At the r2SCAN meta-GGA level, La2CuAg3 in Pmm2 shows a volume of 24 Å³ per atom.
According to r2SCAN meta-GGA, B1 Bi1 Pd3 in Pm-3m has a volume of 16 Å³ per atom.